Compound; Symmetry; System; Method; Remark; Result
BAs; F-43m; Ti on B's site at the coherent twin boundary on (111), a rotation twin, charge +1, relative to its site in the bulk on the polar fault's lower-energy side; HSE06 on r²SCAN geometries (VASP); "not checked against measurements; uncertain by about 0.005 eV from the potential step across the fault"; "E_site (hexagonal stacking, 1.1 Å from the fault midplane toward the anion face) 0.146 eV; relative energy of the site with local cubic stacking 1.7 Å from the fault midplane on the cation-face side -0.273 eV"
N dangling bond (backed by two Si) with added H near the interface of SiO2 on Si3N4 (model 2); -; z = 1.6 Å into amorphous Si₃N₄, with z = 0 at interface 2; TASK; "one site in one model; one charge is only metastable; the glass itself may hold the carrier; a lower structure may be missing; the carrier is trapped on other atoms nearby; the same calculation in HSE06 missed its lab check"; defect level (+1/0) above EV of a-Si₃N₄ -0.53 eV
solid Pb(C11H21Si2)2 (C11H21Si2 has SMILES C[Si](C)(C)c1cc[c-]([Si](C)(C)C)c1); -; molecular crystal, space group P21/c, Z = 4 in the primitive cell; rev-vdW-DF2; -; "average Pb-C bond distance 2.781 Å; nearest C–H distance between neighboring molecules 2.60 Å; intermolecular d_min(H···H) 2.26 Å; intermolecular d_min(C···C) 3.41 Å"
an O vacancy with added N near the interface of amorphous SiO2 on amorphous InGaZnO4; -; 6.4 Å into the amorphous InGaZnO4 from interface 1; HSE06; "one site in one model; the defect moves or rebonds away from this site"; "total spin magnetisation in charge state +5 0.00 μB; nearest-neighbor distance of the N atom, to O, charge state +5 1.222 Å; Q(N) from IAO analysis, charge state +5 0.37 e"